DFT results

Task: estimate the ωB97X-D3(BJ) result for the gas-phase Mo(CO)5 + CH4 → MoH(CH3)(CO)5 oxidative addition transition state (on the singlet potential energy surface).
Answer: length of the breaking C–H bond 1.89 angstrom, Mayer bond order of the breaking C–H bond 0.18, forming Mo–C bond length 2.34 angstrom, Mayer bond order of the forming Mo-C bond 0.81, forming Mo–H bond length 1.69 angstrom and Mayer bond order of the forming Mo-H bond 0.65

Task: estimate the HSE06 + Boltzmann transport with a constant mean free path result for LaRuGe3 (No. 107) (r2SCAN-relaxed structure) (remark: the same calculation in r2SCAN missed its lab check).
Answer: initial slope dρ_H/dB of the ordinary Hall resistivity for B ∥ a at 295 K (negative if electron-like) 0.223 ×10⁻¹⁰ m³/C, RH (ordinary, B → 0, B ∥ c, T = 295 K, negative if electron-like) 2.00 ×10⁻¹⁰ m³/C and 295 K ordinary Hall coeff. (low field, avg. over directions, − for electrons, + for holes) 0.817 ×10⁻¹⁰ m³/C

Task: estimate the PBEsol result for wurtzite Al0.67Sc0.33N carrying Mg on the cation sublattice at 2.08% site occupancy and O on the anion sublattice at 2.08% site occupancy (unstressed single-domain crystal, disorder represented by a single Al31Sc16MgN47O quasirandom cell) (remark: not checked against measurements).
Answer: C11 292 GPa, C12 148 GPa, C13 133 GPa, C33 175 GPa and C44 97 GPa

Q: What does HSE06 ΔSCF give for a Si atom (bonded to 4 C at 1.81 to 1.94 Å; bonded to the added C; 3.3 Å into the 4H-SiC from the interface at the Si face (0001) of 4H-SiC) at interstitial C (charge 0; spin moment 2 μB; 4.2 Å into the 4H-SiC from the interface at the Si face (0001) of 4H-SiC) in a stack of 4H-SiC with SiO2 films on its polar faces (remark: atoms' shifts narrowly missed their lab check; one small model of the interface; the mean of any spin-split line; the frozen core made Si's shifts 12% too large in test molecules)?
A: The ΔBE (Si 2p, same atom, with defect minus without) is -0.25 eV.